Simulation summary

Compound, Functional, Shortest bond from adsorbate Al to surface Ni [Å], Shortest bond from adsorbate Al to surface Al [Å], Al-Cl bond length within the adsorbate [Å]
AlCl adsorbed on the Al/Ni termination of NiAl(110), rev-vdW-DF2, 2.35, 2.79, 2.10